Computed values

We ran r²SCAN on a Ga atom (bonded to 5 O; to 4 O without the defect; 3.38 Å from the defect) at interstitial H (charge -1; as H on metal; nearest metals In at 1.7 Å, Zn at 3.2 Å, Ga at 3.4 Å, Ga at 3.7 Å and Zn at 3.8 Å) in amorphous InGaZnO4 of low density (4.75 g/cm³) (remark: not checked against measurements; a learned potential made the glass; usually not the lowest form at this charge; without the cell's charged background, about 0.2 eV higher per unit of positive charge; with the core hole its sign may differ) and found that its ΔEB(Ga 1s, initial state) with respect to the pristine-film Ga average is -0.27 eV and its change in the atom's initial-state Ga 1s binding energy on introducing the defect is -0.16 eV.